Calculations on orthorhombic ZrAlB4 in Pmma (2:2 superlattice) with PBEsol yield a density of states within about 0.4 eV of the Fermi energy of 0.159 states/eV per atom, a G_Hill of 158.7 GPa, an E_VRH of 385.3 GPa, a Poisson's ratio (Voigt–Reuss–Hill average) of 0.214, a polycrystalline longitudinal sound velocity of 9.522 km/s and a transverse acoustic velocity v_T in polycrystalline form of 5.744 km/s.
With HSE12, we obtain for tetragonal LuZr2N3 in I4/mmm a density of states within about 0.2 eV of the Fermi energy of 0.182 states/eV per atom.